compound  space group  theory  result
Mg3CdRh4Ge2  Cm, No. 8  r2SCAN meta-GGA  Mg–neighbour distance averaged over the 6 closest atoms 2.819 Å; Cd–neighbour distance averaged over the 6 closest atoms 2.822 Å
MgTlI3  P2_1/m, No. 11  r²SCAN+rVV10  Mg–neighbour distance averaged over the 6 closest atoms 2.936 Å
Mg2ZrTiN4  P2/m, No. 10  HSE06 hybrid DFT  Mg–neighbour distance averaged over the 6 closest atoms 2.245 Å
Mg2Sb2O7  C2/m, No. 12  r2SCAN meta-GGA  Mg–neighbour distance averaged over the 6 closest atoms 2.150 Å